Rh2ZnGe (Fm-3m) was studied in rev-vdW-DF2, where its atomic volume equals 13.7 Å^3/atom.
ScMo5 (P4/mmm) was studied in r2SCAN+D3(BJ)-ATM, where its electronic density of states near the Fermi level (within about 0.4 eV) equals 0.768 states/eV per atom.
Within HSE06 hybrid DFT, Ti3GaN4 (Pm-3m) is found to have an electronic density of states near the Fermi level (within about 0.4 eV) of 0.313 states/eV per atom.
Pb2Cd3S3Te2 (R3m) was studied in PET-OMat-S (machine-learned potential), where its atomic volume equals 33.5 Å^3/atom.
Within DFT (PBEsol), CsRbLi4BiSb (Pmm2) is found to have an atomic volume of 30.6 Å^3/atom.
TaW2Cr (Imm2) was studied in r2SCAN meta-GGA, where its calculated band gap E_g equals 0.00 eV.
Within HSE06 hybrid DFT, W3Si4 (I4/mmm) is found to have an atomic volume of 13.7 Å^3/atom.
TiAuIn (F-43m) was studied in r2SCAN meta-GGA, where its hole effective mass (harmonic mean over directions) equals 0.933 mₑ, its Hill shear modulus equals 46.32 GPa, its E_Hill equals 122.9 GPa, its stiffness matrix element C11 equals 163.6 GPa and its stiffness matrix element C12 equals 95.81 GPa.
Na2AuCoO4 (Cm) was studied in HSE12s, where its calculated band gap E_g equals 4.01 eV.
Within r2SCAN-L, TiPt2S2Se4 (P3m1) (remark: doubtful: it includes the strain energy of another functional's geometry) is found to have an E_f of -0.71 eV/atom.
Within MACE-MPA-0 (machine-learned potential), ordered Sc0.5In0.5N (C2/m) is found to have a bulk modulus B of 172 GPa.
CsZn4Bi3 (P4/mmm) was studied in DFT-LDA, where its electronic density of states near the Fermi level (within about 0.2 eV) equals 0.136 states/eV per atom.
PtSO4 (I-4) was studied in SCAN, where its electron band mass equals 3.66 mₑ.
CdMg2STe2 (C222) was studied in DFT-LDA, where its calculated E_g (direct) equals 0.491 eV.
In experiments on In0.5Ga0.5Sb (alloy, F-43m), the thermal conductivity is 0.053 W/(cm K) (polycrystal, 300 K). ordered In0.5Ga0.5Sb (R3m) was studied in PET-OMAD-S (machine-learned potential), where its direction-averaged lattice contribution to the thermal conductivity at 300 K equals 7.652 W/m-K, its κ_L perpendicular to c at 300 K equals 8.441 W/m-K and its direction-averaged lattice contribution to the thermal conductivity at 300 K with every element isotopically pure equals 7.708 W/m-K.
Within r2SCAN+SOC, ordered CuIn0.5Ga0.5Se2 (I-42m) is found to have an atomic volume of 23.1 Å^3/atom.
Within DFT-LDA, MgPbSn4Se6 (P2/m) (strained +2.4% in shear between [001] and [010]) is found to have a calculated band gap E_g of 0.00 eV.
In4NPAs2 (P3m1) was studied in WC (remark: doubtful: it includes the strain energy of another functional's geometry), where its E_f equals 0.00 eV/atom.
ScGa4AlP6 (P3m1) was studied in PET-OMat-S (machine-learned potential), where its atomic volume equals 21.7 Å^3/atom.
Within DFT (PBEsol), YAgS2 (P-421m) (remark: doubtful) is found to have a static dielectric constant of 17.7.
Within DFT (PBEsol), CsRb2Ir3Se6 (Cm) is found to have a Θ_D (elastic) of 237.3 K.
Within r2SCAN meta-GGA, Nb4Co5Ir3 (P2/m) (remark: doubtful) is found to have an E_f of -0.26 eV/atom.
Within r2SCAN meta-GGA, Hg3SSeTe (Imm2) (lattice fixed to that of Cd3SSeTe) is found to have an average nearest-neighbor distance ⟨d_NN⟩ of 2.647 angstrom and a mean bond length between the Hg site and its 4 nearest neighbours of 2.682 angstrom.
Within PET-OMAD-S (machine-learned potential), HfFeGa5 (P4/mmm) (uniaxially strained by -3.6% along [100]) is found to have an atomic volume of 15.3 Å^3/atom.
Within DFT (PBEsol), HfVSi2O7 (C2) (remark: without LO-TO splitting) is found to have a highest phonon wavenumber at q = 0 (without LO–TO splitting) of 1168 1/cm.
MgCdSi2P4 (I-4) was studied in DFT-LDA, where its electron band mass equals 0.43 mₑ.
Within r2SCAN+D3(BJ)-ATM, YOBr (R-3m) is found to have an atomic volume of 21.0 Å^3/atom.
NiGeF6 (R-3) was studied in HISS, where its electron band mass equals 1.81 mₑ.
Within r2SCAN meta-GGA, Na2Cu2SSe (Amm2) is found to have a calculated band gap E_g of 1.14 eV.
Within DFT (PBEsol), AlSiP (Cm) (remark: doubtful) is found to have a static dielectric constant of 11.9.
Within DFT (PBEsol), GdZn2Al2 (I4/mmm) is found to have a crystallographic density D_x of 6.289 g/cm³, an average nearest-neighbor distance ⟨d_NN⟩ of 2.591 angstrom, a unit cell dimension a of 4.079 angstrom, a c-axis length of 10.85 angstrom and a mean bond length between the Gd site and its 16 nearest neighbours of 3.256 angstrom.
Sc4As3S (Cmmm) ((001) in-plane biaxial strain of -1%) was studied in r2SCAN+SOC, where its electronic density of states near the Fermi level (within about 0.2 eV) equals 0.228 states/eV per atom, its ΔE vs. the undeformed cell equals 2.539 meV/atom and its mean in-plane stress σ_∥ (positive = tensile) equals -2.087 GPa.